DFT results

r2SCAN meta-GGA run on CaLaAl (space group No. 194) finished: colour CIELAB (L*) = 80, colour CIELAB (a*) = -1, colour CIELAB (b*) = 3, colour CIELAB (C*) = 3
r2SCAN meta-GGA run on TiFeAs (space group No. 129) finished: colour CIELAB (L*) = 79, colour CIELAB (a*) = 2, colour CIELAB (b*) = 5, colour CIELAB (C*) = 6
r2SCAN meta-GGA run on ScMg2Al (space group No. 47) finished: colour CIELAB (L*) = 80, colour CIELAB (a*) = 0.00, colour CIELAB (b*) = 4, colour CIELAB (C*) = 4
r2SCAN meta-GGA run on Sc2VCo3 (space group No. 166) finished: colour CIELAB (L*) = 81, colour CIELAB (a*) = -2, colour CIELAB (b*) = -3, colour CIELAB (C*) = 3
r2SCAN meta-GGA run on Sc2SeS (space group R-3m) finished: colour CIELAB (L*) = 78, colour CIELAB (a*) = -7, colour CIELAB (b*) = 46, colour CIELAB (C*) = 46
r2SCAN meta-GGA run on Ba2IrZn3Sn4 (space group No. 115) finished: colour CIELAB (L*) = 81, colour CIELAB (a*) = -3, colour CIELAB (b*) = 11, colour CIELAB (C*) = 11
r2SCAN meta-GGA run on SrPtP (space group No. 187) finished: colour CIELAB (L*) = 80, colour CIELAB (a*) = 0.00, colour CIELAB (b*) = 11, colour CIELAB (C*) = 11
r2SCAN meta-GGA run on LaIr3AuB (space group No. 191) finished: colour CIELAB (L*) = 75, colour CIELAB (a*) = 7, colour CIELAB (b*) = -1, colour CIELAB (C*) = 7
r2SCAN meta-GGA run on La2IrAgIn (space group No. 11) finished: colour CIELAB (L*) = 76, colour CIELAB (a*) = -1, colour CIELAB (b*) = 3, colour CIELAB (C*) = 3
r2SCAN meta-GGA run on ZrV3B4 (space group No. 25) finished: colour CIELAB (L*) = 76, colour CIELAB (a*) = 1, colour CIELAB (b*) = 0.00, colour CIELAB (C*) = 1
r2SCAN meta-GGA run on Ti3NbIn2C2 (space group No. 156) finished: colour CIELAB (L*) = 76, colour CIELAB (a*) = 0.00, colour CIELAB (b*) = 1, colour CIELAB (C*) = 1
r2SCAN meta-GGA run on Ca2MgAl2 (space group Immm) finished: colour CIELAB (L*) = 85, colour CIELAB (a*) = 2, colour CIELAB (b*) = 7, colour CIELAB (C*) = 7